SiClCH3 adsorbed on Si-terminated tetragonal MoSi2(112) was studied in rev-vdW-DF2 (remark: this method missed its lab check), where its formation energy (against CH4(g), SiH4(g), HCl(g) and H2(g)) equals -1.37 eV.
Within ωB97M-V/SMD//B3LYP-D4, aqueous-phase Ge–O bond scission via O-attack of NH2OH on the GeO2 model cluster Ge(OH)3-OGe(OH)3 (1 M etchant, 3 more waters treated explicitly, associative channel) (remark: this method missed its lab check; the change with temperature is unreliable) is found to have a Gibbs energy barrier at 80 °C (largest rise from the reactants or any minimum reached first) of 65.9 kJ/mol and a log10 of the Eyring rate per bond in s⁻¹ (80 °C, 1 mol/L of etchant) of 3.1.
Al_Ga + H near the interface of amorphous SiO2 on amorphous InGaZnO4 (in the amorphous InGaZnO4, 6.4 Å away from interface 1) was studied in HSE06 (remark: one site in one model; not checked against measurements), where its passivation reaction energy (negative if exothermic) exchanging atoms with H2 molecules (Fermi level at mid-gap of amorphous InGaZnO4) equals -1.96 eV.
Within LAK on r2SCAN geometries, an O atom (bonded to 3 In; 3.40 Å from the defect) at an O vacancy holding one H (charge +1; as H on metal; the missing O was bonded to 3 In and 1 Ga; nearest metals Ga at 1.9 Å, In at 2.2 Å, In at 2.4 Å, In at 2.5 Å and Ga at 3.4 Å) in amorphous oxide with a metal composition of In:Ga:Zn = 2:1:2 (remark: such values missed their lab check; a learned potential made the glass) is found to have a quadrupole coupling C_Q of ¹⁷O of 5.11 MHz.
the gas-phase electron-impact dissociative ionization e + SiH(NSi2H6) → Si(NSi2H6)⁺ + H + 2e was studied in PBE0-D3(BJ)//ωB97X-D3(BJ) (remark: not checked against measurements), where its thermochemical threshold energy at 0 K equals 9.47 eV.
Within RPBE//r2SCAN+rVV10, the reaction Hf* + WF6(g) → [1 W in Hf's place, with 2 F adsorbed]* + HfF4(g) at a top Hf atom (originally bonded to 5 O) on a-HfO2 surface, no adsorbates (lateral cell area of 1.19 nm²) (remark: not checked against measurements; one patch of a glass that a learned potential made) is found to have a reaction energy of the conversion of -2.69 eV.
thermal ALD of IrSi on Si-terminated IrSi(011) (axes b < a < c) from Ir(EtCp)(cod), then Si3H8 (doses: 10 Pa for 2 s then 100 Pa for 10 s, with 5 s purges, cod: 1,5-cyclooctadiene) was studied in a mean-field microkinetic model on optB88-vdW//rev-vdW-DF2 (worse than guessing on published processes) (remark: this model missed its lab check; growth from the precursor alone may be false; the model has no sink for the precursor's carbon, so any that stays limits growth; no growth of IrSi, with solid SiC favoured; that may be false, as this functional puts deposition too far uphill; not yet steady), where its net Ir growth per cycle (100 °C) equals 0.00 atoms/nm² and its net Si growth per cycle (100 °C) equals 0.00 atoms/nm².
Within r2SCAN+rVV10, the reaction Si-O + HF → Si-F + H-O of one molecule with one Si-O bond in amorphous Zn2SiO4 (at one 1.65 Å bond picked as typical, with the attacked Si bonded to 4 O, and the leaving O to 1 Si and 2 Zn at angles of 117° and 134° to the bond) (remark: a learned potential made the glass) is found to have a zero-point correction to the energy of the molecule beside the bond before it reacts (relative to the free gas and the empty glass) of 0.05 eV.